Computed values

amorphous InGaZnO4 quenched at 3 K/ps, O atom (neighbours Ga at 1.94 Å (which has 5 O), In at 2.08 Å (5 O), In at 2.20 Å (6 O), In at 2.24 Å (6 O)), sample 4, generated by quenching, no defect introduced, smeared by 1 eV, energy axis anchored to the peak position measured for ZnO
functional: r2SCAN with half a core hole
remark: such values missed their lab check; a learned potential made the glass
O K-edge absorption threshold (taken at a cross-section of 0.25 Mb): 531.85 eV
centroid energy of the O K-edge absorption spectrum between 528 and 548 eV: 538.84 eV
location of the 1st of 2 maxima in the O K-edge absorption cross-section: 534.7 eV
energy of the 2nd of 2 maxima in the oxygen K-edge X-ray absorption spectrum: 540.2 eV